Computed values

4-atom Ta cluster on a free-standing MoS2 monolayer with 1/16 of the top-layer S atoms removed, lowest-lying isomer found, unreacted with the support
functional: rev-vdW-DF2
remark: the same calculation in r2SCAN+rVV10 missed its lab check; rests on an intact structure that is metastable against reacting with the surface; the flat form isn't level
energy per atom relative to the bulk metal: 2.23 eV
Eb/n relative to isolated gas-phase atoms (positive = bound): 6.02 eV

Cu_4 cluster on α-cristobalite SiO2(101) (2.4 OSiMe3/nm², 2.4 OH/nm²), lowest-lying isomer found, unreacted with the support
functional: PBEsol
remark: the same calculation in r2SCAN+rVV10 missed its lab check; may include a change of the surface itself; an atom lies within the surface
energy per atom relative to the bulk metal: 1.88 eV
Eb/n relative to isolated gas-phase atoms (positive = bound): 2.19 eV
energy required to break up into separate 2- and 2-atom clusters on the surface: 0.86 eV

cluster of 5 Ag atoms on adsorbate-free Si(100) in the p(2×2) buckled-dimer reconstruction, lowest-lying isomer found, unreacted with the support
functional: rev-vdW-DF2
remark: the same calculation in r2SCAN+rVV10 missed its lab check
energy per atom relative to the bulk metal: 0.16 eV
Eb/n relative to isolated gas-phase atoms (positive = bound): 2.61 eV
energy required to break up into separate 3- and 2-atom clusters on the surface: 0.67 eV

cluster of 6 Au atoms on TiN(111) where the next N layer is replaced in full by O, lowest-lying isomer found, unreacted with the support
functional: RPBE
remark: the same calculation in r2SCAN+rVV10 missed its lab check; a larger cell may hold a lower, longer shape; an idealized termination
energy per atom relative to the bulk metal: 0.78 eV
Eb/n relative to isolated gas-phase atoms (positive = bound): 1.67 eV

5-atom W cluster on the bare α-MoO3(010) surface, lowest-lying isomer found, unreacted with the support
functional: r2SCAN+rVV10
remark: this method missed its lab check; may include a change of the surface itself; an atom lies within the surface; a much lower form may have been missed; rests on an intact structure that is metastable against reacting with the surface
energy per atom relative to the bulk metal: 1.58 eV
Eb/n relative to isolated gas-phase atoms (positive = bound): 6.78 eV
energy required to break up into separate 3- and 2-atom clusters on the surface: -0.22 eV

cluster of 5 Cu atoms on adsorbate-free Ge(100) in the p(2×2) buckled-dimer reconstruction, lowest-lying isomer found, unreacted with the support
functional: r2SCAN+rVV10
remark: this method missed its lab check; may include a change of the surface itself; an atom lies within the surface
energy per atom relative to the bulk metal: 0.74 eV
Eb/n relative to isolated gas-phase atoms (positive = bound): 3.40 eV
energy required to break up into separate 3- and 2-atom clusters on the surface: 0.14 eV

a 2-atom Pd cluster on Ru(0001), with a full layer of H in fcc hollows, lowest form found, including any reaction with the surface
functional: RPBE
remark: the same calculation in r2SCAN+rVV10 missed its lab check; it reacts with the surface, and a lower structure may well be missing; this method wrongly makes the bulk metal magnetic
energy per atom relative to the bulk metal: 0.44 eV

4-atom palladium cluster on the (110) surface of tungsten, lowest-lying isomer found, unreacted with the support
functional: r2SCAN+rVV10
remark: this method missed its lab check; this method wrongly makes the bulk metal magnetic
energy per atom relative to the bulk metal: -0.70 eV